{"formula": "MgZnSe2", "sg": "R-3m", "case": "(10-10)-plane biaxial strain: -2.4%", "xc": "r2SCAN meta-GGA", "energy relative to the unstrained cell [meV/atom]": 10.47, "mean in-plane stress, positive in tension [GPa]": -3.713}
{"formula": "cuprite (cuprous oxide)", "case": "uniaxial strain ε = -3% along [110]", "xc": "MS0", "energy relative to the unstrained cell [meV/atom]": 1.475, "uniaxial stress, positive in tension [GPa]": -0.734}
{"formula": "MgHgZn2Se4", "sg": "P-4m2", "case": "(001)-plane biaxial strain: -4.5%", "xc": "PET-OMat-S (machine-learned potential)", "energy relative to the unstrained cell [meV/atom]": 20.01, "mean in-plane stress, positive in tension [GPa]": -2.809}
{"formula": "silicon carbide", "sg": "C2/m", "case": "uniaxial strain ε = -1.2% along [100]", "xc": "PBE0", "energy relative to the unstrained cell [meV/atom]": 2.174, "uniaxial stress, positive in tension [GPa]": -5.434}
{"formula": "calcium indate", "sg": "Cmcm", "case": "(100)-plane biaxial strain: +1.5%", "xc": "BLYP", "energy relative to the unstrained cell [meV/atom]": 5.126, "mean in-plane stress, positive in tension [GPa]": 3.889}
{"formula": "PbSnSSe", "sg": "P2/m", "case": "(010)-plane biaxial strain: -0.8%", "xc": "MACE-MPA-0 (machine-learned potential)", "energy relative to the unstrained cell [meV/atom]": 0.902, "mean in-plane stress, positive in tension [GPa]": -0.657}
{"formula": "GaAlN2", "sg": "P3m1", "case": "+2.4% biaxial strain in the (10-10) plane, other dimensions held", "xc": "BEEF-vdW", "energy relative to the unstrained cell [meV/atom]": 16.63, "mean in-plane stress, positive in tension [GPa]": 9.533}
{"formula": "calcium metaniobate", "sg": "C2/m", "case": "(001)-plane biaxial strain: +1%", "xc": "r2SCAN meta-GGA", "energy relative to the unstrained cell [meV/atom]": 1.887, "mean in-plane stress, positive in tension [GPa]": 2.183}
{"formula": "VCr3B2", "sg": "Fmm2", "case": "uniaxial strain ε = +0.8% along [001]", "xc": "PET-OMat-S (machine-learned potential)", "energy relative to the unstrained cell [meV/atom]": 0.760, "uniaxial stress, positive in tension [GPa]": 3.083}
{"formula": "TlAsF6", "sg": "R-3", "case": "-3% biaxial strain in the (11-20) plane", "xc": "BEEF-vdW", "energy relative to the unstrained cell [meV/atom]": 4.509, "mean in-plane stress, positive in tension [GPa]": -1.090}
{"formula": "Ta2WSiC4", "sg": "P3m1", "case": "+0.8% biaxial strain in the (0001) plane", "xc": "MACE-MPA-0 (machine-learned potential)", "energy relative to the unstrained cell [meV/atom]": 1.136, "mean in-plane stress, positive in tension [GPa]": 1.800}
{"formula": "Sc2S2Se", "sg": "Immm", "case": "uniaxial strain ε = -1% along [001]", "xc": "r2SCAN meta-GGA", "energy relative to the unstrained cell [meV/atom]": 0.576, "uniaxial stress, positive in tension [GPa]": -0.699}